DFT results

Cu2SO4 (space group Fddd), sheet, 3 layers
functional: PBE0+D3(BJ)-ATM
conduction band minimum below the vacuum level: 2.5 eV

ScInAl2O6 (space group R3)
functional: DFT-PBEsol
static dielectric constant: 14

CoGa3 (space group P42/mnm), (100) surface, 9.4 Å film
functional: DFT-PBE
DOS near E_F (about ±0.2 eV): 0.553 states/eV per atom

In3PAs2 (space group P3m1), (11-20) face, d_slab = 8.5 Å
functional: DFT-PBE
ionization potential (IP): 5.0 eV